Simulation summary

rhombohedral Fe-Co compound Fe$_8$Co [R$\bar{3}$]
functional: r2SCAN
bulk modulus: 180 GPa

orthorhombic calcium palladium silicide CaPd$_2$Si [Pnma]
functional: r2SCAN
net magnetization: 0.00 μB/atom

Sr23CaHf4O32 [Cmmm]
functional: HSE06
computed bandgap energy: 5.15 eV

rhombohedral cadmium metastannate
functional: r2SCAN
surface oxygen vacancy formation energy: 3.51 eV

tetragonal CdCu$_2$Se$_4$Si [I$\bar{4}$2m]
functional: HSE06
computed bandgap energy: 1.55 eV

cubic Zr-Rh compound ZrRh$_7$ [Fm$\bar{3}$m]
functional: r2SCAN
signed spin polarisation of the current (majority +, minority −): 0.00 %
ω$_p$,min over all directions: 6.63 eV
ħω_p (largest principal component): 6.63 eV
ρλ: 6.3 10⁻¹⁶ Ω m²
ρλ figure of merit along the optimum axis: 6.3 10⁻¹⁶ Ω m²
resistivity scaling figure of merit ρ$_0$ × λ (worst axis): 6.3 10⁻¹⁶ Ω m²

cubic perovskite strontium germanate, $\mathrm{Cr_{Ge}}$
functional: the study of a defect (r²SCAN, against HSE06's band edges)
ΔE$_f$ of the defect at midgap under optimal growth conditions for its formation: -0.03 eV

triclinic calcium osmium nitride Ca$_4$OsN$_4$(221) surface [P$\bar{1}$]
functional: r2SCAN
electron work function: 2.60 eV

Hf3SiO [Cmcm]
functional: r²SCAN+rVV10
G-modulus: 103 GPa
Young's modulus E: 260 GPa

monoclinic strontium titanium tantalum oxide Sr$_2$Ti$_3$Ta$_4$O$_{18}$ [P2$_1$/c]
functional: an optimally tuned hybrid (PBE-based)
tuned short-range exact-exchange admixture: 23.4 %
spatial spread of the Wannier orbital on which the hybrid functional is tuned: 1.17 Å²

tetragonal potassium gold iodide K$_2$AuI [I4$_1$/amd]
functional: HSE06
computed bandgap energy: 3.60 eV

cubic tungsten silicide WSi [P2$_1$3]
functional: r2SCAN
G-modulus: 141 GPa
Young's modulus E: 356 GPa

rhombohedral ordered Hf$_{0.5}$Ti$_{0.5}$C(10$\bar{1}$4) surface [R$\bar{3}$m]
functional: RPBE
remark: on (10−14), next to C, Hf and Ti
DFT-RPBE N$_2$ dissociation barrier starting from the gas-phase molecule: 2.05 eV
RPBE activation energy for N$_2$* dissociation: 2.16 eV
RPBE energy of the N$_2$ dissociation transition state relative to the gas-phase molecule and clean surface: 2.05 eV

orthorhombic ordered Ta$_{0.2}$Nb$_{0.8}$C [Immm]
functional: r2SCAN
formation energy from the elements: -0.65 eV/atom

tetragonal Ba$_6$Ga$_2$O$_{10}$(211) surface [I4/m]
functional: r2SCAN
γ$_{surf}$: 0.68 J/m2

cubic Pt-Ga-Sn compound PtGaSn [F$\bar{4}$3m]
functional: r²SCAN+rVV10
surface energy of the most stable facet and termination: 0.85 J/m2
work function Φ for the most stable facet and termination: 4.56 eV

orthorhombic Rb-Au-Sn compound Rb$_3$AuSn$_4$ [Pmmn]
functional: r2SCAN
atomic volume: 39.8 Å^3/atom

monoclinic copper scandium tungsten oxide CuScW$_2$O$_8$ [C2/c]
functional: r2SCAN
density: 7.35 g/cm^3
energy above the lowest-energy combination of other phases: 1 meV atom⁻¹
cohesive energy: 6.31 eV/atom

cubic Ta-Cu compound TaCu$_{63}$ [Fm$\bar{3}$m]
functional: r2SCAN
atomic volume: 11.6 Å^3/atom

orthorhombic cesium manganese sulfide Cs$_2$MnS$_2$(010) surface [Ibam]
functional: r2SCAN
VBM depth below vacuum: 2.62 eV

BaLa7Mg5Nb3O24 [P1], (100) surface, against: InP
functional: band alignment (HSE06, as a correction to r²SCAN)
HSE06 conduction band offset relative to InP: 2.66 eV
HSE06 valence band offset (hole barrier) from InP: 0.83 eV
minimum band offset relative to InP (HSE06): 0.83 eV

InGa2AlO6 [P21/m]
functional: r2SCAN
atomic volume: 11.1 Å^3/atom

orthorhombic BiGePr [Cmcm]
functional: r²SCAN+rVV10, quasi-harmonic to first order
r²SCAN orientation-averaged coefficient of linear thermal expansion at room temperature: 12.1 10⁻⁶/K
linear thermal expansivity α averaged from 300 K to 1000 K using the r2SCAN meta-GGA: 12.4 10⁻⁶/K
r2SCAN-calculated mean Grüneisen constant at room temperature: 1.59
constant-volume thermal pressure coefficient at room temperature from the r2SCAN functional: 2.35 MPa/K

orthorhombic niobium gallium carbide Nb$_5$GaC$_2$(001) surface [Immm]
functional: r2SCAN
electron work function: 4.28 eV

weberite-type La$_3$O$_7$Ta, $\mathrm{Y_{Ta}}$
functional: the study of a defect (r²SCAN, against HSE06's band edges)
ΔE$_f$ of the defect at midgap under optimal growth conditions for its formation: -0.75 eV

Zn2Al2S5 [P21]
functional: a fit to the RPA's screening (on r²SCAN's bands)
range-separation parameter μ: 1.26 Å⁻¹

TiNi6Zn [Cmmm]
functional: r2SCAN
bulk modulus: 197 GPa

hexagonal rubidium telluride Rb$_2$Te$_2$ [P$\bar{6}$2m]
functional: HSE06
computed bandgap energy: 1.20 eV

trirutile Cr$_2$O$_6$W
functional: r2SCAN
remark: without LO-TO splitting
highest optical phonon frequency at Γ: 848 cm^-1

monoclinic zinc tantalum vanadium oxide Zn$_8$Ta$_7$VO$_{28}$ [Cm], no spin
functional: r²SCANh
formation energy from the elements: -2.47 eV/atom

monoclinic AsSc$_5$Te$_5$ [C2/m]
functional: r²SCAN+rVV10
density: 5.42 g/cm^3
energy above the lowest-energy combination of other phases: 45 meV atom⁻¹
cohesive energy: 4.76 eV/atom
density of states at the Fermi energy: 0.43 per eV per atom

rhombohedral Sb$_3$Te$_6$Y [R3m]
functional: r²SCAN+rVV10
bulk modulus: 32 GPa